aqueous [TiO(C9H6NO)(OH)3]²⁻, distorted octahedral, singlet, ligand bound by 1 phenolic O and 1 ring N; ligand, in any protonation state: 8-hydroxyquinolinate
functional: ωB97M-V/SMD//B3LYP-D4 with no outer waters
bond order (Wiberg) between Ti and the ligand phenolic O: 0.23
WBI between Ti and the donor N atom in the ligand ring: 0.27
Ti–oxo Wiberg bond index: 1.66
minimum Ti–OH Wiberg bond order: 0.62
Ti–OH Wiberg bond order (highest value): 0.64

[Ti(C₆H₅O₃)(OH)(H₂O)₃]²⁺ complex in water, distorted octahedral, singlet, ligand bound by 1 carbonyl O and 1 phenolic O; ligand, in any protonation state: maltolate
functional: ωB97M-V/SMD//B3LYP-D4 with no outer waters
bond order (Wiberg) between Ti and the ligand phenolic O: 0.87
Wiberg bond order from Ti to the ligand's carbonyl O: 0.43
Ti–OH Wiberg bond index: 1.28
minimum Ti–water Wiberg bond order: 0.38
largest Wiberg index between titanium and any aqua ligand: 0.41